Crystal, Symmetry, Theory, Remark, Result
TlSbTe2(0001) (R-3m) deposited on BaI2(001) (Pnma), -, r²SCAN+rVV10, -, work of separation (WoS) 0.294 J m-2; closest atomic contact across the interface 3.32 angstrom; interfacial dipole 0.00775 eV
BiCuS2(001) (Pnma) on top of GeSe(100) (Pnma), -, r²SCAN+rVV10 with HSE06 band edges, -, valence band step from GeSe to BiCuS2 -0.712 eV; conduction band step from GeSe to BiCuS2 -0.842 eV
Nb(110) on BeO(11−20) (wurtzite structure), -, r²SCAN+rVV10 with HSE06 band edges, -, electron injection barrier 4.64 eV
Pt(111) (Fm-3m) deposited on Ta2O5(100) (C2/c), -, r²SCAN+rVV10, -, closest atomic contact across the interface 2.10 angstrom; interfacial dipole 0.485 eV
Fm-3m K2SiF6(110) on I4mm BaSrTi2O6(100) [perovskite (110)], -, r²SCAN+rVV10, -, work of separation (WoS) 0.385 J m-2; closest atomic contact across the interface 2.78 angstrom; interfacial dipole 0.0868 eV
SrCN2(01-12) (R-3m) on top of SrZrO3(100) (Pm-3m), -, r²SCAN+rVV10 with HSE06 band edges, -, valence band step from SrZrO3 to SrCN2 0.855 eV; conduction band step from SrZrO3 to SrCN2 0.414 eV
LaB6(111) (Pm-3m) deposited on Se(10-10) (P3121), -, r²SCAN+rVV10, -, closest atomic contact across the interface 2.06 angstrom; interfacial dipole -1.25 eV
Fd-3m TiW(100) [bcc (100)] on I222 Ag2BaSnS4(001), -, r²SCAN+rVV10, this method failed a lab check: work of separation, work of separation (WoS) 2.96 J m-2
TlF(100) (Pbcm) on top of LaAlO3(110) (Pm-3m), -, r²SCAN+rVV10 with HSE06 band edges, -, valence band step from LaAlO3 to TlF 1.27 eV; conduction band step from LaAlO3 to TlF -0.107 eV
LaPb3(111) (Pm-3m) deposited on BaZnO2(10-10) (P3121), -, r²SCAN+rVV10, this method failed a lab check: work of separation, work of separation (WoS) 1.31 J m-2
"Re(10-11) (P63/mmc) deposited on Ni3P(110) (I-4), lattice match 2", -, r²SCAN+rVV10, -, work of separation (WoS) 4.11 J m-2; closest atomic contact across the interface 2.38 angstrom; Φ(Re) − Φ(Ni3P) 0.277 eV
TeO2/In2Se3-oct van der Waals heterostructure, -, HSE06 with r²SCAN's spin-orbit shift, -, calculated E_g(In2Se3-oct) 1.50 eV; calculated E_g(TeO2) 3.67 eV
Ni3N(0001) (P6322) deposited on Na2Te(111) (Fm-3m), -, r²SCAN+rVV10, this method failed a lab check: work of separation, work of separation (WoS) 0.896 J m-2
F-43m GaAs(111)B on P-3m1 La2O3(0001), -, r²SCAN+rVV10 with HSE06 band edges, -, valence band step from La2O3 to GaAs 2.57 eV; conduction band step from La2O3 to GaAs -1.39 eV
monoclinic hafnium dioxide, -, DFT-r2SCAN, -, magnetic moment per atom 0.00 Bohr magnetons per atom
Sr2ZnN2(001) (I4/mmm) deposited on GeTe(100) (Fm-3m), -, r²SCAN+rVV10, -, work of separation (WoS) 0.669 J m-2; closest atomic contact across the interface 3.32 angstrom; interfacial dipole -2.27 eV
BiMgZnInO6, R3, DFT-r2SCAN, -, bulk elastic modulus 155 GPa
LiHf3Re2, P-3m1, DFT-r2SCAN, -, G-modulus 68 GPa; Young's modulus of elasticity 179 GPa
TiTa2GeC2, P63/mmc, the RPA on formation and cohesion (on r²SCAN's orbitals), from hcp Ti, E_f (RPA) -0.70 eV atom⁻¹
VN(100) (Fm-3m) on top of SrTiO3(100) (Pm-3m), -, r²SCAN+rVV10 with HSE06 band edges, this method failed a lab check: a barrier's change between two metals on one substrate, electron injection barrier 0.235 eV; hole injection barrier 3.10 eV
"W(100) (Im-3m) deposited on BAs(100) (F-43m), lattice match 3", -, r²SCAN+rVV10, this method failed a lab check: work of separation, work of separation (WoS) 3.95 J m-2
CoNi3Si8, Pm-3m, DFT-r2SCAN, -, cell volume per atom 12.8 Å³ per atom
P-3m1 MgI2(0001) on P-3m1 SnS2(0001), -, r²SCAN+rVV10 with HSE06 band edges, -, valence band step from SnS2 to MgI2 0.529 eV; conduction band step from SnS2 to MgI2 2.38 eV
VW4B3, P4/mbm, DFT-r2SCAN, -, G-modulus 208 GPa; Young's modulus of elasticity 518 GPa